Simulation summary

Formula	Case	Functional	Remark	Result
amorphous TiO2 substrate (OH density 4.1/nm²) after the Ru(EtCp)2 precursor chemisorbs on O-H* and loses one ligand as EtCpH to leave O-Ru(EtCp)*	H2 adsorbed, 1.46 nm² supercell	r2SCAN+rVV10	includes a rearrangement of the surface; one patch of a glass that a learned potential made; the adsorbed molecule has a nearly broken bond	shortest distance from the molecule's H to the surface's Ru 1.68 Å; elongation of the molecule's most stretched H-H bond on adsorption 23 %; net Bader charge of the adsorbed molecule -0.04 e
bare Ru(0001) surface	hexamethyldisilazane adsorbed, 1.01 nm² supercell	r2SCAN+rVV10	-	shortest distance from the molecule's H to the surface's Ru 2.01 Å; net Bader charge of the adsorbed molecule 0.00 e